Simulation summary

* GaPtCaBa (No. 38): DFT (r2SCAN) calculated VBM–CBM gap 0.00 eV
* C5H2F4N2 (No. 14): hybrid DFT (HSE06) calculated VBM–CBM gap 4.92 eV
* C15H17NO2S (P-1): hybrid DFT (HSE06) calculated VBM–CBM gap 4.48 eV
* NbRb2Cl5F (No. 107): hybrid DFT (HSE06) calculated VBM–CBM gap 2.08 eV
* PuTlRb2Cl6 (No. 14): hybrid DFT (HSE06) calculated VBM–CBM gap 3.55 eV
* C14H24Cu2O18 (No. 2): hybrid DFT (HSE06) calculated VBM–CBM gap 3.51 eV
* U2PtS4 (No. 43): hybrid DFT (HSE06) calculated VBM–CBM gap 1.46 eV
* V3RbF9 (No. 191): r²SCAN+U calculated VBM–CBM gap 0.00 eV
* Ga2AuRh4Ni (No. 123): DFT (r2SCAN) calculated VBM–CBM gap 0.00 eV
* terbium(III) phosphate (TbPO4) (No. 141): hybrid DFT (HSE06) (remark: 4f levels left out) calculated VBM–CBM gap 7.88 eV
* YAgNpS4 (Imma): hybrid DFT (HSE06) calculated VBM–CBM gap 2.39 eV
* LaScIr2Al (I-4m2): DFT (r2SCAN) calculated VBM–CBM gap 0.00 eV
* SrWO4 (P4/nbm): hybrid DFT (HSE06) calculated VBM–CBM gap 5.36 eV
* Tc3CrLi2O8 (No. 160): hybrid DFT (HSE06) calculated VBM–CBM gap 0.67 eV
* lithium cobalt arsenate (LiCoAsO4) (No. 11): hybrid DFT (HSE06) calculated VBM–CBM gap 3.99 eV
* ScCoTlCl6 (No. 5): hybrid DFT (HSE06) calculated VBM–CBM gap 3.92 eV
* Mo2O4(PO4) (P212121): r²SCAN+U calculated VBM–CBM gap 0.00 eV
* HoRbSe4 (No. 125): hybrid DFT (HSE06) (remark: 4f levels left out) calculated VBM–CBM gap 1.21 eV
* KPHSe3 (No. 12): hybrid DFT (HSE06) calculated VBM–CBM gap 1.82 eV
* VNa3OS3 (No. 62): hybrid DFT (HSE06) calculated VBM–CBM gap 2.85 eV
* SnZnLaH (No. 129): DFT (r2SCAN) calculated VBM–CBM gap 0.00 eV
* CdMg2O3 (No. 9): hybrid DFT (HSE06) calculated VBM–CBM gap 3.21 eV
* Sr2H4F13P (No. 91): hybrid DFT (HSE06) calculated VBM–CBM gap 9.97 eV
* HCl3 (No. 2): hybrid DFT (HSE06) calculated VBM–CBM gap 4.03 eV